Computed values

DD-PBE0 on HSE06 geometries run on monoclinic ZrO2 in P21/c, Ge on Zr's site next to Hf on Zr's site, charge +1, spin 1/2, about C1 symmetry, nucleus: O with 3 Zr at 2.15 to 2.27 Å and 1 Hf at 2.26 Å, 2.52 Å from the atom with the most spin finished: isotropic ¹⁷O HFCC = -5.32 MHz, ¹⁷O anisotropic hfi parameter (A∥ − a)/2 = -4.19 MHz, ¹⁷O quadrupole coupling constant = -0.67 MHz, net spin within the atom's Voronoi cell = 0.021 electrons
r²SCAN on HSE06 geometries run on hafnon (HfSiO4), pair made of N incorporated on the O sublattice and N incorporated on the O sublattice, charge +1, spin 1/2, about C1 symmetry, nucleus: O with 1 Si at 1.61 Å and 2 Hf at 2.13 to 2.30 Å, 2.83 Å from the atom with the most spin (remark: a lower, rearranged state exists; in a test radical the isotropic part was over 25% off the all-electron value) finished: isotropic ¹⁷O HFCC = -4.11 MHz, ¹⁷O anisotropic hfi parameter (A∥ − a)/2 = -3.29 MHz
DD-PBE0 on HSE06 geometries run on HfO2 in Pca21, N on O's site next to interstitial H, charge +1, spin 1/2, on the O site with 3 Hf at a mean 2.10 Å, about C1 symmetry, nucleus: O with 3 Hf at 2.05 to 2.14 Å, 2.88 Å from the atom with the most spin (remark: this charge is never the stable one; the electron may be partly the host's own) finished: isotropic ¹⁷O HFCC = -3.31 MHz, ¹⁷O anisotropic hfi parameter (A∥ − a)/2 = -4.30 MHz, ¹⁷O quadrupole coupling constant = 1.33 MHz, net spin within the atom's Voronoi cell = 0.025 electrons
r²SCAN on HSE06 geometries run on alpha-Al2O3 in No. 167, Pt incorporated on the Al sublattice, charge 0, spin 1/2, about C1 symmetry, nucleus: O with 3 Al at 1.87 to 2.04 Å and 1 Pt at 2.03 Å, 2.03 Å from the atom with the most spin (remark: in a test radical the isotropic part was over 25% off the all-electron value) finished: isotropic ¹⁷O HFCC = -14.8 MHz, ¹⁷O anisotropic hfi parameter (A∥ − a)/2 = -3.53 MHz
PBEsol on HSE06 geometries run on rutile SnO2 in P42/mnm, Ni on Sn's site, charge +1, spin 1/2, about C2v symmetry, nucleus: O with 1 Ni at 1.91 Å and 2 Sn at 2.09 to 2.11 Å, 2.66 Å from the atom with the most spin, mean of 4 alike finished: isotropic ¹⁷O HFCC = -1.41 MHz, ¹⁷O anisotropic hfi parameter (A∥ − a)/2 = -6.78 MHz, ¹⁷O quadrupole coupling constant = 8.22 MHz, net spin within the atom's Voronoi cell = 0.041 electrons
DD-PBE0 on HSE06 geometries run on MgO in Fm-3m, B on Mg's site next to Li on Mg's site, charge +1, spin 1/2, about Cs symmetry, nucleus: O with 5 Mg at 2.13 to 2.20 Å, with the most spin (remark: HSE06, which gave the structure, may spread the hole too far) finished: isotropic ¹⁷O HFCC = -48.8 MHz, ¹⁷O anisotropic hfi parameter (A∥ − a)/2 = -124 MHz, ¹⁷O quadrupole coupling constant = -15.9 MHz, net spin within the atom's Voronoi cell = 0.832 electrons
DD-PBE0 on HSE06 geometries run on ZnO, Mn incorporated on the Zn sublattice, charge 0, spin 5/2, about C3v symmetry, nucleus: O with 4 Zn at 1.97 to 1.98 Å, 4.97 Å from the atom with the most spin, mean of 9 alike finished: isotropic ¹⁷O HFCC = -0.43 MHz, ¹⁷O anisotropic hfi parameter (A∥ − a)/2 = -0.11 MHz, ¹⁷O quadrupole coupling constant = -0.11 MHz, net spin within the atom's Voronoi cell = 0.001 electrons
HSE06 run on α-quartz SiO2 in P3221, Hf on Si's site next to interstitial Li, charge 0, spin 1/2, about C2 symmetry, nucleus: O with 2 Si at 1.60 to 1.62 Å, 4.03 Å from the atom with the most spin, mean of 2 alike (remark: this charge is never the stable one) finished: isotropic ¹⁷O HFCC = -3.72 MHz, ¹⁷O anisotropic hfi parameter (A∥ − a)/2 = -0.31 MHz, ¹⁷O quadrupole coupling constant = -5.12 MHz, asymmetry of the EFG tensor = 0.30, net spin within the atom's Voronoi cell = 0.006 electrons, l = 1 component of the spin population in the atom's PAW sphere = 0.001 electrons
DD-PBE0 on HSE06 geometries run on β-Ga2O3 in No. 12, pair made of Li incorporated on the Ga sublattice and Cl incorporated on the O sublattice, charge 0, spin 1/2, on the Ga site with 4 O at a mean 1.84 Å and the O site with 3 Ga at a mean 1.91 Å, about C1 symmetry, nucleus: O with 1 Li at 1.88 Å and 2 Ga at 1.89 to 2.00 Å, with the most spin finished: isotropic ¹⁷O HFCC = -61.0 MHz, ¹⁷O anisotropic hfi parameter (A∥ − a)/2 = -125 MHz, ¹⁷O quadrupole coupling constant = -12.3 MHz, net spin within the atom's Voronoi cell = 0.812 electrons
HSE06 run on ordered Hf0.5Zr0.5O2 in No. 7, pair made of H in an interstitial position and Ta incorporated on the Hf sublattice, polar orthorhombic phase, Hf and Zr in alternate (001) planes, charge -1, spin 1/2, about C1 symmetry, nucleus: O with 1 Ta at 2.12 Å, 2 Zr at 2.19 to 2.23 Å and 1 Hf at 2.26 Å, 2.12 Å from the atom with the most spin finished: isotropic ¹⁷O HFCC = 0.71 MHz, ¹⁷O anisotropic hfi parameter (A∥ − a)/2 = -4.49 MHz, ¹⁷O quadrupole coupling constant = 1.76 MHz, asymmetry of the EFG tensor = 0.22, net spin within the atom's Voronoi cell = 0.038 electrons, l = 1 component of the spin population in the atom's PAW sphere = 0.010 electrons
PBEsol on HSE06 geometries run on A-La2O3, pair made of Zr incorporated on the La sublattice and Al incorporated on the La sublattice, charge 0, spin 1/2, about Cs symmetry, nucleus: O with 1 Zr at 2.05 Å and 3 La at 2.40 to 2.46 Å, 2.05 Å from the atom with the most spin, mean of 2 alike (remark: this charge is never the stable one) finished: isotropic ¹⁷O HFCC = -1.05 MHz, ¹⁷O anisotropic hfi parameter (A∥ − a)/2 = -3.77 MHz, ¹⁷O quadrupole coupling constant = -0.54 MHz, net spin within the atom's Voronoi cell = 0.058 electrons
HSE06 run on rutile TiO2, Mn incorporated on the Ti sublattice, charge +1, spin 2, about C1 symmetry, nucleus: O with 1 Mn at 1.96 Å and 2 Ti at 2.19 Å, 1.96 Å from the atom with the most spin (remark: a lower, rearranged state exists) finished: isotropic ¹⁷O HFCC = -12.4 MHz, ¹⁷O anisotropic hfi parameter (A∥ − a)/2 = -32.2 MHz, ¹⁷O quadrupole coupling constant = -12.8 MHz, asymmetry of the EFG tensor = 0.46, net spin within the atom's Voronoi cell = 0.854 electrons, s contribution to the site's PAW-sphere spin magnetisation = 0.012 electrons
HSE06 run on cubic Y2O3 in No. 206, pair made of Ge incorporated on the Y sublattice and Al incorporated on the Y sublattice, charge 0, spin 1/2, on the Y site with 6 O at a mean 2.28 Å and the Y site with 6 O at a mean 2.28 Å, about C1 symmetry, nucleus: O with 1 Ge at 1.89 Å and 3 Y at 2.37 to 2.47 Å, 1.89 Å from the atom with the most spin (remark: this charge is never the stable one) finished: isotropic ¹⁷O HFCC = -63.6 MHz, ¹⁷O anisotropic hfi parameter (A∥ − a)/2 = -16.5 MHz, ¹⁷O quadrupole coupling constant = -4.99 MHz, asymmetry of the EFG tensor = 0.30, net spin within the atom's Voronoi cell = 0.104 electrons, s contribution to the site's PAW-sphere spin magnetisation = 0.008 electrons
r²SCAN on HSE06 geometries run on tetragonal ZrSiO4 in No. 141, pair made of P incorporated on the Si sublattice and F incorporated on the O sublattice, charge +1, spin 1/2, about Cs symmetry, nucleus: O with 1 P at 1.54 Å and 2 Zr at 2.27 to 2.28 Å, 1.54 Å from the atom with the most spin (remark: this charge is never the stable one; in a test radical the isotropic part was over 25% off the all-electron value) finished: isotropic ¹⁷O HFCC = -61.6 MHz, ¹⁷O anisotropic hfi parameter (A∥ − a)/2 = -15.2 MHz
PBEsol on HSE06 geometries run on orthorhombic Si2N2O in No. 36, Cr incorporated on the Si sublattice, charge -1, spin 3/2, about C1 symmetry, nucleus: O with 1 Si at 1.59 Å and 1 Cr at 1.84 Å, 1.84 Å from the atom with the most spin finished: isotropic ¹⁷O HFCC = 1.66 MHz, ¹⁷O anisotropic hfi parameter (A∥ − a)/2 = -2.84 MHz, ¹⁷O quadrupole coupling constant = -2.66 MHz, net spin within the atom's Voronoi cell = 0.072 electrons
r²SCAN on HSE06 geometries run on hexagonal GeO2, pair made of an O vacancy defect and Hf incorporated on the Ge sublattice, charge +1, spin 1/2, about C1 symmetry, nucleus: O with 2 Ge at 1.74 Å, 4.43 Å from the atom with the most spin (remark: this charge is never the stable one; in a test radical the isotropic part was over 25% off the all-electron value) finished: isotropic ¹⁷O HFCC = -9.35 MHz, ¹⁷O anisotropic hfi parameter (A∥ − a)/2 = -1.17 MHz